crystal; space group; case; method; remark; result
Mg3SeTe2; C222; -; r²SCAN; -; "theoretical density 4.076 g/cm³; average nearest-neighbor distance 2.727 Å; unit-cell parameter a 4.398 Å; unit-cell edge length b 7.349 Å; lattice parameter c 10.26 Å; average nearest-neighbor distance at the 4-coordinate Mg site 2.757 Å"
ReTaS2Se2; P3m1; -; GGA-PBEsol; -; calculated band gap E_g 0.0 eV
HfZrGe2O8; P-4m2; -; SevenNet-0 (machine-learned potential); without LO-TO splitting; highest-frequency Γ mode without LO–TO splitting 695 1/cm
TiBr3; -; 2D sheet, uniaxial ε = +0.75% along the shortest lattice translation; GGA-PBE; -; calculated band gap E_g 0.0 eV